Calculations on the (001) surface plane of monoclinic Au3Ag4Sn2 (C2/m, no. 12) (d_slab = 16.7 Å) with PET-OMAD-S (machine-learned potential) yield an E_surf of 1.07 J m⁻².